formula  case  theory  remark  V(r = 1.1 Å) [eV]  V(r = 1.2 Å) [eV]  V(r = 1.3 Å) [eV]  V(r = 1.4 Å) [eV]  V(r = 1.5 Å) [eV]  V(r = 1.6 Å) [eV]
isolated neutral Ne–Xe diatomic system  lowest electronic state found, relative to the separate atoms  scalar-relativistic Hartree-Fock  the same calculation in r2SCAN missed its lab check on noble gases' repulsion below 80 eV  63.88  43.41  30.66  22.36  16.64  12.48